Crystal & Symmetry & System & Method & Calculated E_g (direct) [eV] \\
\hline
ottemannite Sn2S3 & - & (001) plane strained biaxially by -0.5% & rVV10 & 0.557 \\
monoclinic Al2 In1 N4 Sc1 & #12 & under biaxial strain of +1.6% in the (100) plane, other dimensions fixed & evGW@r2SCAN & 3.937 \\
tetragonal Cu1 Ga1 I4 & #82 & at p = 1.5 GPa & r2SCAN+SOC & 1.821 \\
tetragonal ordered AuBr0.5I0.5 & #113 & +0.5% [110] uniaxial strain & evGW0@r2SCAN & 2.741 \\
monoclinic Nb2 O6 Pb1 & #12 & (001) plane strained biaxially by -1.5% & r2SCAN+rVV10 & 3.174 \\
rhombohedral Hg4 S4 Se1 Zn1 & #160 & - & HISS & 1.088 \\
monoclinic N6 Zn1 & #14 & (001) plane strained biaxially by +2% & HSE06+D3(BJ) & 5.285 \\
tetragonal As4 Be1 Ge2 Mg1 & #82 & - & HSE & 1.539 \\